TiO₂ in the anatase structure with Ti-site substitution of 1 Sn per 16 f.u., P4̄m2, cell relaxed at zero pressure, axes as in ideal anatase with a ≤ b by r2SCAN+rVV10 (remark: not checked against measurements) => lattice constant a 3.784 Å, lattice constant b 3.784 Å, lattice constant c 9.612 Å, volume per formula unit 34.41 Å³
monoclinic ZrO2 (space group P21/c), F on O's site, on the 4e site with 3 Zr + 1 O neighbours at a mean 2.21 Å by DD-RSH-CAM (remark: this method missed its lab check on levels) => emission width at 300 K (hole capture at charge 0) 0.65 eV
an O vacancy near the interface of amorphous Al2O3 on amorphous In3GaZn2O8, 6.7 Å into the amorphous In3GaZn2O8 from interface 2, at a site bonded to 4 In by r2SCAN meta-GGA (remark: one site in one model; one charge is only metastable; the glass itself may hold the carrier; the defect moves or rebonds away from this site; not converged with the cell's size; a lower structure may be missing; the same calculation in HSE06 missed its lab check) => transition level above valence band of amorphous In3GaZn2O8 (+2/0) 1.94 eV
Mo(110), with half a layer of O in threefold hollows (2×1), after adsorbing 14.3 F per nm², reaction HF(g) → F(surface) + 1/2 H2(g), 1.12 nm² cell by rev-vdW-DF2//r2SCAN+rVV10 (remark: r2SCAN+rVV10 missed its lab check; a rebuilt layer, which a real surface needn't reach) => mean reaction energy (from zero up to this coverage) -0.63 eV